Simulation summary

At the r2SCAN+rVV10 level, COS adsorbed on clean Si(100)-(2×2), primitive cell, buckled dimers (molecular adsorption, coverage 0.85 nm⁻²) (remark: partly dissociated, with a bond stretched by over 18%) shows a net Bader charge of the adsorbate of -1.32 e and an adsorption-induced vacuum level shift of 0.47 eV.
At the PBEsol level, perovskite-phase SrTiO3 with Ba occupying 1 of the Sr sites in 4 formula units ((001) film clamped to the lattice of SrVO3, space group Cmm2, pseudocubic axes a ≤ b) (remark: the same calculation in r2SCAN+rVV10 missed its lab check; for one orientation of the dopants; the cell is polar, so this may be a frozen ferroelectric's response; r2SCAN+rVV10 missed a lab check of how strain shifts anatase's soft mode; omits the quantum motion that keeps real SrTiO3 non-polar) shows a soft-mode frequency along the a axis of 162 cm⁻¹, a frequency of the soft mode polarized along b of 71 cm⁻¹, a c-axis soft-mode frequency of 81 cm⁻¹, a soft-mode fraction of the ionic dielectric constant along a of 0.21, a relative weight of the soft mode in the phonon part of the permittivity (E ∥ b) of 0.30 and a soft-mode fraction of the ionic dielectric constant along c of 0.40.
At the HSE06 level, P_i in trigonal Te (atoms exchanged with reservoirs of the pure elements) (remark: an unsure finite-size correction; a lower state may be missing; not checked against measurements) shows a formation energy with the Fermi level at midgap of 2.32 eV, a lowest-formation-energy charge state at midgap of -1 e, an E_f(q = +1, EF = E_VBM) of 1.99 eV, an E_f(q = 0, EF = E_VBM) of 2.34 eV and an E_f(q = -1, EF = E_VBM) of 2.68 eV.
According to PBE0-D3(BJ)//ωB97X-D3(BJ), the gas-phase dissociative ionization e⁻ + APTES → CH3CH2OSi(CH2CH2CH2)(OCH2CH3)2⁺ (rearranged) + NH2 + 2 e⁻ (parent molecule: (3-aminopropyl)triethoxysilane) (remark: not checked against measurements) has a 0 K thermochemical threshold energy of 9.06 eV.
According to transition-state theory on rev-vdW-DF2//r2SCAN+rVV10, the reaction [C4H9S]* + TaCl5 → Cl* + [C4H9S]TaCl4 at a full inhibitor layer of butanethiol (bound by BuSH → C4H9S* + ½ H2; 5.9 per nm²) on clean molybdenum (110) surface (1.54 nm² supercell, gas pressure 10 Pa) (remark: not checked against measurements; an inhibitor lifts off the surface, over an unknown barrier; from a constrained structure, not a true saddle; includes a rearrangement of the surface; the separated products may be too high; the top may be a constrained point on the way into the layer; with estimated vibrations) has a log₁₀ of the net reaction rate per surface site (s⁻¹) at 250 °C, side reactions ignored of -15.8, a log₁₀ of the net reaction rate per surface site (s⁻¹) at 400 °C, side reactions ignored of -12.3 and a log₁₀ of the net reaction rate per surface site (s⁻¹) at 550 °C, side reactions ignored of -10.1.
At the HSE06 on r2SCAN geometries level, an In atom (neighbours O at 2.05, 2.06, 2.07 and 2.10 Å; nearest metal Ga at 3.16 Å; 2.16 Å from the defect) at an O vacancy (charge +1; the missing O was bonded to 2 In and 2 Zn; nearest metals In at 2.0 Å, Zn at 2.1 Å, In at 2.2 Å, Zn at 2.6 Å and Ga at 3.6 Å) in amorphous oxide with a metal composition of In:Ga:Zn = 5:1:6 (remark: a learned potential made the glass; this form is never the stable one in HSE06) shows an integrated s spin density within the atom's PAW sphere of 0.009 electrons, an atomic p spin population (PAW sphere) of 0.004 electrons and a l = 2 spin population in the atom's PAW augmentation sphere of 0.004 electrons.
At the HISS level, C_i in alpha-quartz SiO2 [P3221] (total spin moment of 0 μB in the 0 charge state and 1 μB in the -1 charge state) (remark: this method missed its lab check) shows a (0/−1) thermodynamic transition level above the valence band edge of 6.39 eV and a (0/−1) thermodynamic transition level below the conduction band edge of 2.58 eV.
According to r2SCAN, an O atom (bonded to 4 Zn; 3.14 Å from the defect) at interstitial H (charge -1; as H on metal; nearest metals Zn at 1.6 Å, Zn at 1.8 Å, In at 2.2 Å, Zn at 2.6 Å and Zn at 3.4 Å) in non-crystalline In-Zn oxide of metal composition In:Zn = 1:3 (remark: such values missed their lab check; a learned potential made the glass; usually not the lowest form at this charge; includes a lasting rearrangement of the glass) has an electric quadrupole coupling constant C_Q of the O-17 nucleus of -2.30 MHz and a ηQ of 0.70.